{"formula": "TiAl (titanium monoaluminide)", "sg": "P4/mmm, tetragonal", "case": "Br bound to the Ti vacancy, Br next to 4 Ti and 8 Al, including the vacancy's formation, Br taken from HBr with release of H2, removed Ti referred to the pure element", "xc": "RPBE on rescaled r2SCAN geometries", "remark": "not checked against measurements; run without spin, though r2SCAN would give the crystal moments", "solution energy without ZPE correction [eV]": 2.86, "solution energy E_sol with r²SCAN ZPE [eV]": 2.86}
{"formula": "ferroelectric o-phase (Pca21) Hf₀.₅Zr₀.₅O₂ (001) layer between two grounded Mo (110) contacts", "case": "8 cation planes thick, ordered alloy, bcc Mo strained to fit the film, single domain, polarization counted from cubic fluorite, with Ge in place of all the outermost cations at its top interface, polarized toward the top interface", "xc": "r2SCAN+rVV10", "remark": "not checked against measurements; an interface reacted", "out-of-plane polarization ratio P_mid-film/P_bulk [%]": 91}
{"formula": "amorphous In-Ga-Zn oxide (In:Ga:Zn = 1:3:2)", "case": "O atom (neighbours Ga at 1.91 Å (which has 4 O), Ga at 1.94 Å (5 O), Zn at 2.01 Å (4 O)), defect-free, quenched sample 8, 1 eV broadening, energy scale calibrated to ZnO's measured peak", "xc": "LAK with a full core hole on r2SCAN geometries", "remark": "not checked against measurements; a learned potential made the glass", "absolute height of the 1st of 4 peaks in the oxygen K-edge absorption spectrum [Mb]": 1.11, "oxygen K-edge photoabsorption cross section at peak 2 of 4 [Mb]": 0.80, "peak absorption cross section σ_peak at the oxygen K edge (3rd peak out of 4) [Mb]": 0.66, "σ_abs at the 4th of 4 O K-edge maxima [Mb]": 0.33}
{"formula": "W₂C (tungsten hemicarbide)", "sg": "P3̄1m, trigonal", "case": "vacancy-mediated platinum diffusion, on W's site, paired with a vacancy of W", "xc": "RPBE on r2SCAN geometries", "remark": "not checked against measurements; activation energies built on it missed their lab check", "3D migration barrier [eV]": 2.89}
{"formula": "Si2N2O", "sg": "Cmc21", "case": "Sc on Si's site, in its lowest form at each charge", "xc": "DD-r2SCAN", "remark": "not checked against measurements", "(0/-) defect level above the top of the valence band [eV]": 1.77, "linear pressure coefficient of ε(0/-1) − E_VBM [meV/GPa]": 17, "linear pressure coefficient of E_CBM − ε(0/-1) [meV/GPa]": 46}
{"formula": "transition state of the first step in aqueous-phase Zr-O cleavage of the ZrO₂ model compound Zr(OH)₃-OZr(OH)₃ by F⁻", "case": "1 further explicit water, etchant at 1 mol/L, a path on which the metal first binds the new group; at this point: Zr-F forms", "xc": "B3LYP-D4/C-PCM", "length of the Zr–O bond to the leaving group [Å]": 1.963, "magnitude of the imaginary wavenumber [1/cm]": 97, "incipient Zr–F bond length [Å]": 3.094, "forming bond–leaving group bond angle [degrees]": 80}
{"formula": "Al,Cl-codoped polar orthorhombic ZrO₂ (Pca2₁) with Al on 3.12% of cation sites and Cl on 1.56% of anion sites", "case": "stress-free, one quasi-random Zr31AlO63Cl cell, lowest unconstrained path found for polarization reversal in 32 formula units", "xc": "DFT-PBEsol", "remark": "not checked against measurements", "ΔE_sw (switching barrier) [meV per formula unit]": 33.8}
{"formula": "reaction Cu(hfac)(cod)* → Cu(hfac)* + cod* on Al-terminated θ-CuAl2(001) precovered with 3.8 CH3 per nm²", "case": "1.83 nm² cell, cod: 1,5-cyclooctadiene, hfac: hexafluoroacetylacetonate", "xc": "rev-vdW-DF2", "remark": "this method missed its lab check on clean surfaces' barriers; the saddle has no imaginary mode on a rigid slab; the surface itself rearranges; the search may have missed a lower arrangement of the layer; further bonds break past the saddle", "energy of the activated complex relative to the reactant in the gas phase [eV]": -2.39}
{"formula": "gas-phase ion-pair formation e⁻ + Mg(OH)(dmap) → Mg(dmap)⁺ + OH⁻ + e⁻", "case": "dmap: 1-dimethylamino-2-propoxo", "xc": "r2SCAN-D4//ωB97X-D3(BJ)", "remark": "not checked against measurements", "0 K thermochemical limit for the reaction [eV]": 9.05}
{"formula": "Ta₂C (ditantalum carbide)", "sg": "P3̄m1, trigonal", "case": "vacancy-mediated iridium diffusion, on Ta's site, paired with a vacancy of Ta", "xc": "DFT-r2SCAN", "remark": "not checked against measurements; activation energies built on it missed their lab check", "E_m in the (001) plane [eV]": 2.89, "upper limit on the migration energy for diffusion in all three dimensions [eV]": 3.45, "peak energy of the highest impurity–vacancy exchange step, measured from the most strongly bound impurity–vacancy pair [eV]": 2.80}
{"formula": "initially bare HfN(100), after adsorbing 19.6 F per nm²", "case": "reaction F(g) → F(surface), 0.81 nm² cell", "xc": "r2SCAN+rVV10", "remark": "not checked against measurements; a rebuilt layer, which a real surface needn't reach; the slab may be too thin", "mean differential reaction energy over the range from zero to this coverage [eV]": -5.72}
{"formula": "surface reaction Si₂Cl₆* → SiCl₂SiCl₃* + Cl* on silicon-terminated tetragonal MoSi₂(112) precovered with 2.4 (CH₃)₃CN/nm²", "case": "1.65 nm² cell", "xc": "harmonic transition-state theory on optB88-vdW//rev-vdW-DF2", "remark": "the same calculation in rev-vdW-DF2 missed its lab check on clean surfaces' barriers; the barrier may be too low, as DFT didn't follow the whole path; may be too fast, as any rise to the separated fragments isn't counted", "lg(k_fwd/s⁻¹) at 200 °C": 7.1, "lg(k_fwd/s⁻¹) at 300 °C": 8.1, "lg(k_fwd/s⁻¹) at 400 °C": 8.9, "base-10 logarithm of the reaction probability per incident gas molecule at 300 °C, if not blocked by the layer": -2.8}
{"formula": "amorphous InGaZnO₄ generated with a cooling rate of 3 K/ps", "case": "O atom (bonded to 3 In and 1 Zn; 3.50 Å from the defect) at an O vacancy holding one H (charge -1; as H on metal; the missing O was bonded to 1 In, 1 Ga and 1 Zn; nearest metals Ga at 1.6 Å, In at 1.9 Å, Zn at 1.9 Å, Ga at 3.2 Å and In at 3.5 Å)", "xc": "DFT-r2SCAN", "remark": "not checked against measurements; a learned potential made the glass; metals trap two of the electrons, and in HSE06 such forms are almost never as stable as charge +1; includes a lasting rearrangement of the glass; without the cell's charged background, about 0.2 eV higher per unit of positive charge; with the core hole its sign may differ", "O 1s BE shift (initial state only) vs. mean O BE of the defect-free film [eV]": -0.28, "O 1s BE shift (initial state only, same atom, defective minus pristine) [eV]": -0.30}
{"formula": "AlSc", "sg": "Pm3̄m, cubic", "case": "vacancy-mediated gallium diffusion, on Al's site, paired with a vacancy of Al", "xc": "RPBE on r2SCAN geometries", "remark": "the same calculation in r2SCAN missed its lab check; the whole cell distorts, so it may depend on the cell's size; an upper bound", "activation energy of diffusion at a fixed vacancy concentration [eV]": 2.34}
{"formula": "RuCl₂(CO)₃(ads) → RuCl₂(CO)₂(ads) + CO(ads) on the Al-terminated (100) surface of RuAl at a CH₃ precoverage of 5.6 nm⁻²", "case": "1.07 nm² cell", "xc": "harmonic transition-state theory on optB88-vdW//rev-vdW-DF2", "remark": "the same calculation in rev-vdW-DF2 missed its lab check on clean surfaces' barriers; the layer rearranges into a higher form than its reference, and a lower one may exist; may be too fast, as any rise to the separated fragments isn't counted", "lg(k_fwd/s⁻¹) at 200 °C": 2.8, "lg(k_fwd/s⁻¹) at 300 °C": 4.8, "lg(k_fwd/s⁻¹) at 400 °C": 6.2}
{"formula": "gaseous Cu(hfac)2⁺", "case": "triplet, cation of: bis(hexafluoroacetylacetonato)copper", "xc": "ωB97X-D3(BJ)", "remark": "a ground state's spin is unsure", "distance from the Cu centre to the nearest ligand O atom [Å]": 1.861, "longest Cu–O distance from the central atom to a ligand [Å]": 2.034, "narrowest O–Cu–O angle [degrees]": 86, "largest O–Cu–O bond angle [degrees]": 175}